compound	symmetry	experiment	functional	result
SrSi6	Cmcm	-	DFT-r2SCAN	mass density 3.16 g cm⁻³; energy relative to competing phases 107 meV per atom; cohesive energy (E$_{coh}$) 4.33 eV atom⁻¹; DOS at the Fermi level 0.24 per eV per atom
Sn$_3$Bi$_2$	No. 139	-	r2SCAN+rVV10	mass density 9.02 g cm⁻³; energy relative to competing phases 179 meV per atom; cohesive energy (E$_{coh}$) 2.92 eV atom⁻¹; DOS at the Fermi level 0.52 per eV per atom
MoNSeO$_7$	No. 4	-	r2SCAN+rVV10	mass density 3.78 g cm⁻³; energy relative to competing phases 51 meV per atom; cohesive energy (E$_{coh}$) 4.43 eV atom⁻¹
CaY$_2$NiO$_5$	No. 62	-	r2SCAN+U	mass density 4.95 g cm⁻³
Ca$_2$GaSnN$_3$	No. 2	-	DFT-r2SCAN	mass density 4.96 g cm⁻³; cohesive energy (E$_{coh}$) 4.21 eV atom⁻¹
Cu$_2$CoSe$_3$	No. 194	-	r2SCAN+rVV10	mass density 6.59 g cm⁻³; energy relative to competing phases 49 meV per atom; cohesive energy (E$_{coh}$) 3.80 eV atom⁻¹; DOS at the Fermi level 0.32 per eV per atom
Sc$_3$O$_4$	No. 164	-	DFT-r2SCAN	mass density 3.71 g cm⁻³; energy relative to competing phases 135 meV per atom; cohesive energy (E$_{coh}$) 6.89 eV atom⁻¹; DOS at the Fermi level 0.30 per eV per atom
Mn$_2$Au$_3$Si	No. 227	-	DFT-r2SCAN	mass density 12.85 g cm⁻³; energy relative to competing phases 208 meV per atom; cohesive energy (E$_{coh}$) 3.64 eV atom⁻¹; DOS at the Fermi level 0.43 per eV per atom
Sc3In2N5	R-3m	-	DFT-r2SCAN	mass density 6.03 g cm⁻³; energy relative to competing phases 154 meV per atom; cohesive energy (E$_{coh}$) 5.28 eV atom⁻¹
Tl$_4$SnTe$_3$	No. 140	density = 8.53 g/cm³ (tetragonal, directly measured)	r2SCAN+rVV10	mass density 8.63 g cm⁻³; energy relative to competing phases 5 meV per atom; cohesive energy (E$_{coh}$) 2.88 eV atom⁻¹
SrCoMoN$_3$	No. 4	-	r2SCAN+rVV10	mass density 5.43 g cm⁻³; energy relative to competing phases 79 meV per atom; cohesive energy (E$_{coh}$) 5.20 eV atom⁻¹
MoN2	Fd-3m	-	DFT-r2SCAN	mass density 2.69 g cm⁻³; energy relative to competing phases 310 meV per atom